DFT results

α-cristobalite SiO₂(101) with a single-silanol density of 4.9 nm⁻², reaction OH* + EtOH → OEt* + H2O (surface group's replacement), 1.63 nm² supercell
functional: HSE06-D3(BJ)//r2SCAN+rVV10
lowest unoccupied orbital energy of the slab on the vacuum scale after the step, once any gaseous product has left: -1.17 eV